Computed values

## scheelite-type ScVO4, (001) face, slab thickness = 5.3 Å
r2SCAN+D3(BJ) results
E_vac − E_CBM: 4.84 eV

## ordered CdS0.5Se0.5 (space group Pmm2), neutral Se vacancy (site 1 of 3), 32-atom simulation cell
DD-r2SCANH results
theoretical largest eigenvalue gap in the neighborhood of the Fermi level: 2.428 eV
theoretical gap between the highest occupied and lowest unoccupied levels: 2.428 eV

## La4Ir2Rh (space group C2/m), (001) surface, 12.6 Å film
r2SCAN+D3(BJ) results
theoretical energy gap: 0.00 eV

## CaAlSiH (space group P3m1), (11-20) surface, 6.2 Å film
AM05 results
surface energy σ: 1.08 J/m²

## VNbW2O10 (space group P4mm), neutral O vacancy (next to 1 Nb), 28-atom simulation cell
r2SCAN+D3(BJ) results
remark: doubtful
total spin moment ms of the cell: 4 Bohr magnetons

## Sr8Ca (space group I4/mmm), (100) face, slab thickness = 12.4 Å
r²SCAN results
vacuum work function: 2.60 eV

## GeSi5 (space group C2), neutral Si vacancy (site 5 of 6), 48-atom cell, Ge-rich
GGA-PBEsol results
formation enthalpy: 3.22 eV

## FeCo3Ge (space group Cmcm), (001) surface, 5.9 Å film
HSE results
vacuum work function: 4.58 eV

## Mg6ZnIn2 (space group P-62m)
r²SCAN results
near-Fermi-level density of states (DOS, window half-width ≈ 0.4 eV): 0.368 states/eV per atom

## Hf5SSe9 (space group P3m1), neutral O interstitial, 45-atom cell, from the pure elements
GGA-PBEsol results
remark: doubtful: it includes the strain energy of another functional's geometry
formation enthalpy: -1.99 eV

## TaPt5 (space group Cmmm), (010) surface, 11.8 Å film
EV93 results
vacuum work function: 4.24 eV

## Pt3Ag2 (space group C2/m)
GGA-PBEsol results
unit-cell parameter a: 4.785 Å
unit-cell parameter b: 2.762 Å
lattice constant c: 11.82 Å
crystallographic density Dx: 17.19 g/cm³
mean nearest-neighbor separation: 2.762 Å
average distance from Ag to its 12 nearest neighbors: 2.800 Å